Compound & Case & Method & Remark & Conduction band minimum below the vacuum level [eV] \\
\hline
GaTe & freestanding sheet, -1.2% equibiaxial in-plane strain & HSE06@PBE & - & 3.43 \\
Sb2Br2ClI3 & freestanding sheet & PBE+D3 & doubtful & 3.99 \\
InGe2SbS5 & freestanding sheet, +1.2% equibiaxial in-plane strain & DFT-PBE & doubtful & 4.84 \\
CrGaBr6 & freestanding sheet & DFT-r2SCAN & - & 4.86 \\
W2Se3O & freestanding sheet & DFT-PBE & doubtful & 3.23 \\
GeScSbTe4 & freestanding sheet & DFT-PBE & doubtful & 4.99 \\
InGaSe2 & freestanding sheet & PBEsol+D3 & doubtful & 4.35 \\
MoSeTe & freestanding sheet & DFT-HSE06 & doubtful & 4.23 \\
Mo2S3Se & sheet & DFT (LDA) & doubtful & 4.09 \\
InGaSSe & sheet, +1.2% uniaxial strain in its plane, at right angles to a shortest lattice vector & DFT-PBE & doubtful & 4.75 \\
AlIn4GaTe3Se3 & freestanding sheet, +1.5% equibiaxial in-plane strain & DFT-PBE & doubtful & 4.16 \\
Sn2S3Se & freestanding sheet, uniaxial strain εxx = +3%, x ∥ shortest lattice vector & DFT-HSE06 & - & 5.21 \\
SnPbSSe & freestanding sheet & PW91 & doubtful & 3.37 \\
ZnO & freestanding sheet & DFT (LDA) & - & 4.06 \\
In5GaS6 & freestanding sheet & DFT-PBEsol & doubtful & 4.42 \\
Bi6SSe4Te4 & sheet & DFT-r2SCAN & doubtful & 4.83 \\